tetragonal GaZn₃Sr (space group I4mm) was studied in r2SCAN, where its volume equals 20.1 A^3/atom. Ba2CuAs2 (space group C2/m) was studied in r2SCAN+rVV10, where its volume equals 27.8 A^3/atom.